First-principles data

An atomically thin sheet of Hf3Se5S (+0.8% biaxial strain in its plane) was studied in HSE06@PBE, where its ionization energy equals 6.2 eV. W2Se3Te (No. 156) (at 8 GPa) was studied in rev-vdW-DF2, where its lattice constant a equals 3.276 Å, its lattice constant c equals 12.51 Å, its density equals 10.46 g/cm³, its mean distance to the nearest neighbour equals 2.553 Å, its shortest distance from Te to its first shell of neighbours equals 2.694 Å and its longest distance from Te to its first shell of neighbours equals 2.694 Å. Within DFT-PBE, C11b tungsten silicide is found to have a lattice constant a of 3.228 Å, a lattice constant c of 7.867 Å, a density of 9.722 g/cm³, a mean distance to the nearest neighbour of 2.612 Å, a shortest distance from W to its first shell of neighbours of 2.628 Å and a longest distance from W to its first shell of neighbours of 2.631 Å. When it is measured, a = 3.2, c = 7.81 Å (C11b) and the density is 9.88 g/cm³ (tetragonal MoSi2 type). Zr5NbN6 (No. 164) (on the lattice of Ti5NbN6) was studied in TPSS, where its density of states within about 0.4 eV of the Fermi level equals 0.281 states/eV per atom.